Simulation summary

bare monoclinic HfO2(-111), N atom (bonded to 3 F, and to Hf of the surface) of intact adsorbed NF3, coverage 0.76 per nm²
functional: HSE06 ΔSCF on r2SCAN+rVV10 geometries
remark: not checked against measurements; at best metastable, as a reacted form is lower; less sure, as electrons probably drifted into a level that the hole pulls down
nitrogen 1s core-electron binding energy shift (ΔCEBE) from N bonded to 3 F in gaseous NF3: -1.04 eV

slab of GaN with Si3N4-covered polar faces, N atom (bonded to 3 Ga at 1.84 to 1.86 Å; 0.0 Å from the defect's centre; 0.8 Å into the GaN from the interface at the N face (000-1) of GaN) at an N dangling bond (backed by three Ga) (charge -1; 0.8 Å into the GaN from the interface at the N face (000-1) of GaN) in a stack
functional: HSE06 ΔSCF
remark: atoms' shifts narrowly missed their lab check; one small model of the interface
E_B(N 1s) − ⟨E_B⟩(N 1s inside defect-free GaN): -1.69 eV

(10-10)-oriented AlN whose outermost Al atoms each carry one OH and whose outermost N atoms each carry one H, N atom (in C8H25HfN4; bonded to 2 C and Hf; one of 3 alike) of reacted Hf(NMe2)4 (split into C6H18HfN3 (on O) and C2H7N (with H from the slab, with no bond to the surface)), coverage 1.08 × 10¹⁴ cm⁻²
functional: PBEsol ΔSCF on r2SCAN+rVV10 geometries
remark: not checked against measurements; the surface is metastable, as it has a lower form; other products may be lower
shift of the nitrogen 1s binding energy from that of nitrogen bonded to 2 C and one Hf in tetrakis(dimethylamino)hafnium vapour: -1.33 eV

wurtzite gallium nitride (P6_3mc), Be substituting for Ga next to Sn substituting for Ga (Be_Ga–Sn_Ga), charge 0, atom: N with 1 Be at 1.86 Å, 2 Ga at 1.95 Å and 1 Sn at 2.03 Å, 1.9 Å from the defect
functional: PBEsol ΔSCF on r2SCAN geometries
remark: such values missed their lab check
N 1s core-level shift relative to the perfect crystal: -0.04 eV